Calculated properties

AlBa3FO4 (I4/mcm) / DFT-r2SCAN / lowest optical phonon at the zone centre (negative if imaginary): 35.60 cm⁻¹ / mean electronic relative permittivity: 3.499 / long-wavelength refractive index (mean over directions): 1.871 / birefringence (extraordinary less ordinary index): -0.013
Ag2CdSiSeTe3 (Cm), -1.2% biaxial strain in the (100) plane / PET-OMat-S (machine-learned potential) / volume: 30.4 Å³ per atom
C3Cr2Ta2 (C2/m) / DFT-r2SCAN / shortest distance from Cr to its first shell of neighbours: 1.953 Å / longest distance from Cr to its first shell of neighbours: 1.973 Å
Ga4Mn3ReSi4 (I4mm) / DFT-PBEsol / bulk modulus: 186 GPa
TiTaW2Mo4 (R-3m) / DFT-r2SCAN / phonon-limited resistivity at 300 K: 5.5 μΩ cm
Al6N5P (P31m) / EV93 / mean electronic relative permittivity: 5.344 / long-wavelength refractive index (mean over directions): 2.312 / birefringence (extraordinary less ordinary index): 0.084
B3PSb2 (Cmc21) / PET-OMat-S+D3(BJ) (machine-learned potential) / formation energy: 0.13 eV per atom
vanadium(IV) selenide (VSe2) (R3m) / r²SCAN+D3(BJ) / volume: 20.3 Å³ per atom
AlGeNi (F-43m) / AM05 (remark: without LO-TO splitting) / highest zone-center phonon: 302 cm⁻¹
AuO2Sc (R-3m) / PET-OMAD-S (machine-learned potential) / shear modulus (Hill average): 38.85 GPa / Young's modulus (Hill average): 107.2 GPa / elastic constant C11: 204.8 GPa / elastic constant C12: 81.20 GPa / elastic constant C13: 115.5 GPa / elastic constant C33: 373.1 GPa
BaO4Sr (Cmmm), (100) in-plane biaxial strain of +1% / DFT-r2SCAN / longest distance from Sr to its first shell of neighbours: 2.739 Å / strain normal to the (100) plane: -0.524 %
Mo3Se7TaTe (P3m1), at 4.5 GPa / DFT (LDA) / volume: 18.8 Å³ per atom